Computed values

compound & system & theory & remark & result \\
\hline
amorphous SiO$_{2}$ with a surface OH density of 4.1 nm⁻² & surface O atom (bonded to H and Si, and to Si of the adsorbate; 0.5 Å below the adsorbate-free surface's top heavy atom) beside intact adsorbed SiH2, coverage 0.69 × 10¹⁴ cm⁻² & HSE06 ΔSCF on r2SCAN+rVV10 geometries & its lab check passed, but had no case like this; one small patch, and a learned potential made the glass; the surface is metastable, as it has a lower form; at best metastable, as a reacted form is lower & binding energy E$_{b}$ of the oxygen 1s level with respect to the vacuum level of the surface without adsorbates (calibrated to one measured line) 540.23 eV; XPS chemical shift of O 1s from the substrate component 2.06 eV \\
hydroxylated monoclinic HfO2(-111), with 2.3 terminal OH and 2.3 bridging OH per nm² & surface O atom (bonded to Hf, and to Hf of the adsorbate; 0.3 Å above the adsorbate-free surface's top heavy atom) beside the adsorbed product of the step O-H* + O-Hf(NMe2)3* → (O)2Hf(NMe2)2* + HNMe2 (earlier: Hf(NMe2)4 binds at O-H and loses NMe2 as HNMe2), coverage 0.76 per nm² & r2SCAN ΔSCF on r2SCAN+rVV10 geometries & its lab check passed, but had no case like this; the product may have lower forms & binding energy E$_{b}$ of the oxygen 1s level with respect to the vacuum level of the surface without adsorbates (calibrated to one measured line) 533.97 eV; XPS chemical shift of O 1s from the substrate component -1.23 eV; initial-state part of BE(O 1s) − BE(substrate O 1s) -1.30 eV; final-state component of the O 1s CLS (referenced to the substrate line) 0.07 eV \\